r2SCAN predicts that Ba2LaRh4Sb3 in P-4m2 has a Ba 5d partial density of states at the Fermi level per eV per Ba atom of 0.50, a La 5d partial density of states at the Fermi level per eV per La atom of 0.30, a La 4f partial density of states at the Fermi level per eV per La atom of 0.048, a Rh 4d partial density of states at the Fermi level per eV per Rh atom of 0.57, a Sb 5s partial density of states at the Fermi level per eV per Sb atom of 0.023 and a Sb 5p partial density of states at the Fermi level per eV per Sb atom of 0.46.